DFT results

crystal, symmetry, case, method, remark, result, observed
Ba3ZnO4, "Pnma, orthorhombic", -, an estimate of Ce³⁺'s light (r2SCAN+U ΔSCF and a learned potential's force constants), -, Ce(III) luminescence Stokes shift (est.) 0.39 eV; estimated PL linewidth of each Ce(III) doublet component at T = 300 K 255 meV, -
Ca3GaN3, "P63/m, hexagonal", -, "an optimally tuned hybrid (PBE-based, with a spin-orbit correction)", -, theoretical optimally tuned hybrid-functional separation between the lowest direct gap and the fundamental gap 0.26 eV, -
Y4Ni3Ir, Pmm2, -, r²SCAN, -, total magnetic moment per atom 0.0 Bohr magnetons per atom, -
ScInS3, "I41/amd, tetragonal", neutral missing In atom, r2SCAN+rVV10, -, ΔM_tot per vacancy 1 μ_B, -
alpha-NaFeO2-type SrHfN2, -, -, G0W0 with the Wannier-Mott model (from r2SCAN), with the binding by the Wannier-Mott model, G0W0-BSE energy of the first direct exciton 1.78 eV, -
2H-AgAlO2, -, start: HSE06, GW (G0W0 from HSE06), -, theoretical band gap 3.4 eV, "AgAlO2 (orthorhombic β, Pna21): band gap 2.95 eV"
Zn16PoO15, Cm, -, B3LYP, -, total magnetic moment per atom 0.0 Bohr magnetons per atom, -
AlIr2O6(101) surface, "P42/mnm, tetragonal", -, r²SCAN, -, surface energy γ 2.2 J/m^2, -
Ba3MnNb2O9, P-3m1, -, r2SCAN+U, -, rigidity modulus 77 GPa; Young's modulus 197 GPa, -
wurtz-stannite Ag2CdSiS4(010) surface, -, -, band alignment in G0W0 (on r2SCAN's bands), -, G0W0 ionization potential of the most stable surface 6.53 eV; electron affinity χ at the G_0W_0 level 4.17 eV, -
NiV2O6, "P42/mnm, tetragonal", -, r2SCAN+U+rVV10, -, formation enthalpy -2.0 eV/atom, -
Ac3N2, "Fddd, orthorhombic", -, r2SCAN+D4, -, V/N 25 Å3/atom, -